Crystal, Space group, Functional, Result
Ba6N2Te3, No. 167, r²SCAN+rVV10, avg. Bader vol. (Ba) 28.5 Å^3; avg. Bader vol. (N) 20.7 Å^3; avg. Bader vol. (Te) 53.0 Å^3
LaY2Co, No. 63, r²SCAN, avg. Bader vol. (La) 31.6 Å^3; avg. Bader vol. (Y) 25.1 Å^3; avg. Bader vol. (Co) 29.3 Å^3
CaSn2Sb, No. 123, r²SCAN+rVV10, avg. Bader vol. (Ca) 14.3 Å^3; avg. Bader vol. (Sn) 29.2 Å^3; avg. Bader vol. (Sb) 34.0 Å^3
KSrInCl6, P-31c, r²SCAN+rVV10, avg. Bader vol. (K) 21.7 Å^3; avg. Bader vol. (Sr) 19.2 Å^3; avg. Bader vol. (In) 13.5 Å^3; avg. Bader vol. (Cl) 35.7 Å^3
Ba8AgZn2, No. 12, r²SCAN, avg. Bader vol. (Ba) 41.9 Å^3; avg. Bader vol. (Ag) 56.2 Å^3; avg. Bader vol. (Zn) 51.3 Å^3
Cu2Al, No. 63, r²SCAN, avg. Bader vol. (Cu) 14.7 Å^3; avg. Bader vol. (Al) 7.5 Å^3
FePd8In2, No. 71, r²SCAN, avg. Bader vol. (Fe) 11.0 Å^3; avg. Bader vol. (Pd) 17.1 Å^3; avg. Bader vol. (In) 16.1 Å^3
Hf2Cu3Ga, Fmmm, r²SCAN, avg. Bader vol. (Hf) 14.4 Å^3; avg. Bader vol. (Cu) 15.6 Å^3; avg. Bader vol. (Ga) 17.3 Å^3
Cu2AsPO7, No. 8, r²SCAN+U, avg. Bader vol. (Cu) 10.1 Å^3; avg. Bader vol. (As) 7.2 Å^3; avg. Bader vol. (P) 2.8 Å^3; avg. Bader vol. (O) 13.8 Å^3
Ca3BiAs, Pmmn, r²SCAN+rVV10, avg. Bader vol. (Ca) 16.0 Å^3; avg. Bader vol. (Bi) 59.0 Å^3; avg. Bader vol. (As) 44.5 Å^3
Sr2MgPt3Sb4, P-4m2, r²SCAN, avg. Bader vol. (Sr) 19.7 Å^3; avg. Bader vol. (Mg) 6.7 Å^3; avg. Bader vol. (Pt) 27.6 Å^3; avg. Bader vol. (Sb) 28.0 Å^3
SrPtUO6, P-31c, r²SCAN, avg. Bader vol. (Sr) 17.8 Å^3; avg. Bader vol. (Pt) 12.6 Å^3; avg. Bader vol. (U) 14.4 Å^3; avg. Bader vol. (O) 15.3 Å^3